compound	symmetry	system	theory	remark	result
clean Al(111) single-crystal surface	-	ordered monolayer of the phosphonic acid C8H19O3P (R-PO(OH)2 → RPO3* + H2, R = octyl)	optB88-vdW on rev-vdW-DF2 geometries	not checked against measurements; a thicker slab binds a little more weakly; a small difference, which magnifies errors; at one density or more, the molecules pull a cation off the surface, and may etch it	reaction energy per added molecule (on going from 4.15 to 4.84 per nm², negative if favourable) -10.8 eV
alpha-Al2O3	R-3c	Hf on Al's site next to Mg on Al's site, in its lowest form at each charge	r2SCAN	not checked against measurements	lowest principal value of the elastic dipole (positive if it expands the crystal) (charge 0) 20.1 eV; middle principal value of the elastic dipole (positive if it expands the crystal) (charge 0) 22.7 eV; highest principal value of the elastic dipole (positive if it expands the crystal) (charge 0) 24.5 eV